Simulation summary

| crystal | symmetry | theory | result | experimental value |
|---|---|---|---|---|
| HgLuPb | Cmmm | r2SCAN meta-GGA | mass density 12.80 g/cc; decomposition energy ΔEd (compound minus competing phases) 41 meV per atom; atomisation energy per atom 2.87 eV atom⁻¹; Fermi-level density of states 0.55 per eV per atom | - |
| BaCo₂O₈P₂ | P-3 | r2SCAN+U | mass density 3.69 g/cc; decomposition energy ΔEd (compound minus competing phases) 24 meV per atom | - |
| zinc-blende GaN | F-43m | r2SCAN meta-GGA | mass density 6.09 g/cc; decomposition energy ΔEd (compound minus competing phases) 7 meV per atom; atomisation energy per atom 4.43 eV atom⁻¹ | density 6.095 g/cm³ (zincblende); GaN (P63mc): cohesive energy 205.6 kcal/mol (atomization energy per formula unit) |
| PrIrSb | Pnma | r2SCAN meta-GGA | mass density 11.03 g/cc; decomposition energy ΔEd (compound minus competing phases) 15 meV per atom; Fermi-level density of states 0.48 per eV per atom | - |
| AgAuTe | P21/c | r2SCAN meta-GGA | mass density 9.39 g/cc; decomposition energy ΔEd (compound minus competing phases) 3 meV per atom; atomisation energy per atom 2.95 eV atom⁻¹; Fermi-level density of states 0.09 per eV per atom | - |
| C₂Nb₃ | P-3m1 | r2SCAN+rVV10 | mass density 7.73 g/cc; decomposition energy ΔEd (compound minus competing phases) 74 meV per atom; atomisation energy per atom 7.74 eV atom⁻¹; Fermi-level density of states 0.52 per eV per atom | - |
| InPd₂Y₂ | P4/mbm | r2SCAN meta-GGA | mass density 7.63 g/cc; decomposition energy ΔEd (compound minus competing phases) -12 meV per atom; atomisation energy per atom 4.69 eV atom⁻¹; Fermi-level density of states 0.51 per eV per atom | - |
| NNb₃Si | Cmcm | r2SCAN meta-GGA | mass density 7.56 g/cc; decomposition energy ΔEd (compound minus competing phases) 29 meV per atom; atomisation energy per atom 6.68 eV atom⁻¹; Fermi-level density of states 0.36 per eV per atom | - |